{"compound": "Y4Rh3Pd", "space_group": "P4/mmm", "system": "neutral Rh vacancy (site 1 of 3), 32-atom cell", "method": "PBEsol", "density of states within about 0.4 eV of the Fermi level [states/eV per atom]": 0.511}
{"compound": "tetragonal CsAuBr₃ perovskite", "space_group": "I4/mmm", "method": "PET-OMat-S (machine-learned potential)", "volume [Å³ per atom]": 37.5}
{"compound": "Ru₃Co₇Cu₄", "space_group": "P3m1", "method": "r2SCAN", "density of states within about 0.4 eV of the Fermi level [states/eV per atom]": 0.779, "spin polarisation near the Fermi level [%]": -32.43, "largest spin moment on one atom [μB]": 1.944}
{"compound": "LaPtBi", "space_group": "P6₃mc", "method": "PBEsol", "remark": "without LO-TO splitting", "top optical phonon [cm⁻¹]": 146}
{"compound": "InAl2As3", "space_group": "Pmn21", "system": "Ga substituting for In, 1 in 4", "method": "r2SCAN", "lattice constant a [Å]": 4.086, "lattice constant b [Å]": 12.29, "lattice constant c [Å]": 5.771, "mean distance from the doped site to its 4 nearest neighbours [Å]": 2.464, "change in volume per atom [%]": -1.808}
{"compound": "RhNbO4", "space_group": "P2/c", "method": "HSE06", "shortest distance between two atoms [Å]": 1.915}
{"compound": "Tl₂ZrBr₆(001) surface", "space_group": "C2/m", "system": "thickness t = 12.2 Å", "method": "LAK", "remark": "doubtful: it includes the strain energy of another functional's geometry", "surface energy [J/m²]": 0.09}
{"compound": "SrCaF₂(112̄0) surface", "space_group": "R3̄m", "system": "thickness t = 12.3 Å", "method": "r2SCAN", "surface energy [J/m²]": 0.51}
{"compound": "HfTiGe4", "space_group": "Amm2", "method": "vdW-DF2", "density of states within about 0.2 eV of the Fermi level [states/eV per atom]": 0.319}
{"compound": "RbK₂H₂F(001) surface", "space_group": "I4/mmm", "system": "thickness t = 8.4 Å", "method": "HLE17", "calculated smallest direct gap [eV]": 5.076}
{"compound": "Mg₄Sn₃Ge₃O₁₆", "space_group": "P3m1", "system": "neutral interstitial H, 26-atom cell, chemical potentials of the pure elements", "method": "PBEsol", "defect formation energy [eV]": 0.53}
{"compound": "K₂Cu₄Nb₂TeSe₇", "space_group": "P1", "system": "intermediate defect pair", "method": "HSE06", "calculated widest gap near the Fermi level [eV]": 2.236, "calculated gap between filled and empty levels [eV]": 2.236, "interaction energy of the pair (negative for attraction) [eV]": -0.027}
{"compound": "Ge₃N₄", "space_group": "P31c", "system": "substitutional Nb on the Ge site (site 2 of 2), 1 out of 12", "method": "PBEsol", "substitution energy [eV]": 0.04}
{"compound": "AuGa(112̄0) surface", "space_group": "P6₃/mmc", "system": "thickness t = 9.6 Å", "method": "r²SCAN+SOC", "work function [eV]": 4.48}
{"compound": "Y5SnS4", "space_group": "I4/m", "system": "(001) surface, 11.2 Å film", "method": "HSE06", "calculated band gap [eV]": 0.00}
{"compound": "Pd₂AgGa(110) surface", "space_group": "P4/mmm", "system": "thickness t = 6.2 Å", "method": "LDA", "work function [eV]": 4.79}
{"compound": "Rb₂N₃I(100) surface", "space_group": "P4/mbm", "system": "thickness t = 15.5 Å", "method": "r2SCAN", "surface energy [J/m²]": 0.19}
{"compound": "Ta₄NbW₃Ir₂", "space_group": "Amm2", "method": "HSE06", "density of states within about 0.4 eV of the Fermi level [states/eV per atom]": 0.494}
{"compound": "Pd₇Cu₅", "space_group": "C2/m", "method": "PBEsol", "lowest optical phonon at the zone centre (negative if imaginary) [cm⁻¹]": 56.93}
{"compound": "FrHClBr", "space_group": "Pm", "system": "neutral Br monovacancy, 32-site supercell", "method": "PBEsol", "net spin moment of the cell [μB]": 1, "largest spin moment on one atom [μB]": 0.465}
{"compound": "RbAuS2", "space_group": "P4/mbm", "system": "(100) surface, 15.3 Å film", "method": "optB88-vdW", "electron affinity [eV]": 4.57}
{"compound": "RbSe", "space_group": "P31m", "system": "substitutional K on the Rb site (site 1 of 2), 1 out of 18", "method": "PBE0", "calculated widest gap near the Fermi level [eV]": 2.678, "calculated gap between filled and empty levels [eV]": 2.678}
{"compound": "La₂InGa(110) surface", "space_group": "Fm3̄m", "system": "thickness t = 8.1 Å", "method": "PBEsol", "density of states within about 0.2 eV of the Fermi level [states/eV per atom]": 1.239}
{"compound": "Bi₂Se₃O₁₀", "space_group": "C2/c", "system": "substitutional In on the Se site (4-fold site), 1 out of 6", "method": "HSE06", "remark": "doubtful: it includes the strain energy of another functional's geometry", "substitution energy [eV]": 1.82}
{"compound": "HfPdZn₄(110) surface", "space_group": "P4/mmm", "system": "thickness t = 10.6 Å", "method": "PBEsol", "density of states within about 0.2 eV of the Fermi level [states/eV per atom]": 0.521}
{"compound": "Hf₄Cr₂CN₅", "space_group": "P3̄m1", "system": "neutral N monovacancy (next to 6 Cr), 48-site supercell", "method": "r2SCAN", "remark": "doubtful", "net spin moment of the cell [μB]": 17.09}
{"compound": "Ti₂FeIr", "space_group": "P4/mmm", "method": "r2SCAN", "longitudinal speed of sound in a polycrystal [km/s]": 5.611, "transverse speed of sound in a polycrystal [km/s]": 3.075, "elastic Debye temperature [K]": 422.8}
{"compound": "Ba2Pt6BSb", "space_group": "R-3m", "system": "neutral Ba interstitial, 30-atom cell, from the pure elements", "method": "r²SCAN+SOC", "remark": "doubtful: it includes the strain energy of another functional's geometry", "defect formation energy [eV]": 1.29}
{"compound": "Co₂Ge₃O₈", "space_group": "C2/m", "system": "substitutional Sb on the Ge site (site 2 of 2), 1 out of 6", "method": "r2SCAN", "lattice constant a [Å]": 9.740, "lattice constant b [Å]": 5.824, "lattice constant c [Å]": 4.965, "mean distance from the doped site to its 6 nearest neighbours [Å]": 2.004, "change in volume per atom [%]": 3.124}
{"compound": "Sc₄N₂Te₃", "space_group": "Pnma", "system": "substitutional Ca on the Sc site (9-fold site), 1 out of 16", "method": "PBEsol", "calculated widest gap near the Fermi level [eV]": 0.927, "calculated gap between filled and empty levels [eV]": 0.000}
{"compound": "HfZr₂TiS₈", "system": "neutral S monovacancy (site 8 of 8) in a sheet, 36-atom cell, chemical potentials of the pure elements", "method": "r2SCAN", "defect formation energy [eV]": 2.89}
{"compound": "TaFeAs", "space_group": "Pnma", "method": "PBEsol+DMFT", "largest lasting moment of a d shell in the paramagnet [μB]": 0.131, "largest instantaneous moment of a d shell [μB]": 1.703}